First-principles data

formula  space group  functional  result
Pt2CrS6  C2/m  r2SCAN+rVV10  mean Bader basin volume (Pt) 15.5 Å³; mean Bader basin volume (Cr) 9.4 Å³; mean Bader basin volume (S) 21.6 Å³
Ag4Au3Sn2  C2/m  r2SCAN  mean Bader basin volume (Ag) 17.1 Å³; mean Bader basin volume (Au) 21.3 Å³; mean Bader basin volume (Sn) 19.7 Å³
In3Ga9Sn2  Immm  r2SCAN  mean Bader basin volume (In) 24.7 Å³; mean Bader basin volume (Ga) 19.9 Å³; mean Bader basin volume (Sn) 25.6 Å³
Ba3Bi2CdO9  P-3m1  r2SCAN  mean Bader basin volume (Ba) 23.6 Å³; mean Bader basin volume (Bi) 12.2 Å³; mean Bader basin volume (Cd) 12.8 Å³; mean Bader basin volume (O) 14.1 Å³
BaMg4Ga  Pmma  r2SCAN  mean Bader basin volume (Ba) 32.8 Å³; mean Bader basin volume (Mg) 19.1 Å³; mean Bader basin volume (Ga) 54.8 Å³
C13H12AgN3O3  P-1  r2SCAN+rVV10  mean Bader basin volume (Ag) 22.1 Å³; mean Bader basin volume (C) 9.4 Å³; mean Bader basin volume (O) 16.1 Å³; mean Bader basin volume (N) 13.4 Å³; mean Bader basin volume (H) 5.8 Å³
Ca3SnTe4  Cmmm  r2SCAN+rVV10  mean Bader basin volume (Ca) 14.9 Å³; mean Bader basin volume (Sn) 25.3 Å³; mean Bader basin volume (Te) 46.9 Å³
CsTl2TaO4  Imm2  r2SCAN  mean Bader basin volume (Cs) 37.6 Å³; mean Bader basin volume (Tl) 33.3 Å³; mean Bader basin volume (Ta) 12.5 Å³; mean Bader basin volume (O) 18.5 Å³
PdAgZn2  Fm-3m  r2SCAN  mean Bader basin volume (Pd) 17.8 Å³; mean Bader basin volume (Ag) 16.7 Å³; mean Bader basin volume (Zn) 12.1 Å³
CGe2PuTc2  P4/mmm  r2SCAN  mean Bader basin volume (Pu) 20.0 Å³; mean Bader basin volume (Tc) 14.9 Å³; mean Bader basin volume (Ge) 17.0 Å³; mean Bader basin volume (C) 9.9 Å³
AsGe3KP2  Pmc21  r2SCAN+rVV10  mean Bader basin volume (K) 23.0 Å³; mean Bader basin volume (Ge) 21.3 Å³; mean Bader basin volume (As) 28.9 Å³; mean Bader basin volume (P) 30.8 Å³
C14H13N3O2S  P-1  r2SCAN+rVV10  mean Bader basin volume (C) 9.1 Å³; mean Bader basin volume (H) 6.3 Å³; mean Bader basin volume (O) 16.7 Å³; mean Bader basin volume (N) 13.1 Å³; mean Bader basin volume (S) 24.7 Å³
AgBBaSe3  C2/m  r2SCAN+rVV10  mean Bader basin volume (Ag) 22.4 Å³; mean Bader basin volume (Ba) 27.5 Å³; mean Bader basin volume (B) 7.9 Å³; mean Bader basin volume (Se) 31.5 Å³
MgNa2PuS4  P2/m  r2SCAN  mean Bader basin volume (Na) 9.2 Å³; mean Bader basin volume (Mg) 6.0 Å³; mean Bader basin volume (Pu) 18.5 Å³; mean Bader basin volume (S) 32.3 Å³
In4IrLa2Ru  Amm2  r2SCAN  mean Bader basin volume (La) 22.9 Å³; mean Bader basin volume (Ru) 22.9 Å³; mean Bader basin volume (Ir) 25.8 Å³; mean Bader basin volume (In) 23.0 Å³
CrB2  P63/mmc  r2SCAN  mean Bader basin volume (Cr) 8.4 Å³; mean Bader basin volume (B) 7.4 Å³